Calculated properties

[rev-vdW-DF2//PBE0-D3(BJ)] gas-phase reaction CH2CHCHCCCH2 → CH2CCHCCCH2 + H (remark: not checked against measurements): reaction enthalpy at 298 K = 379.7 kJ/mol
[DD-PBE0 on HSE06 geometries] orthorhombic Si2N2O (disilicon dinitride oxide) [Cmc21], substitutional B impurity at the Si site (B_Si), charge +1, spin 1, about C1 symmetry, nucleus: N with 1 B at 1.65 Å and 2 Si at 1.80 to 1.82 Å, 2.66 Å from the atom with the most spin: isotropic ¹⁴N hyperfine coupling a = 15.6 MHz, axial ¹⁴N hyperfine coupling b (A∥ = a + 2b) = 19.5 MHz, quadrupole coupling eQVzz/h of ¹⁴N = 4.09 MHz, net spin on the atom (in its Voronoi cell) = 0.819 electrons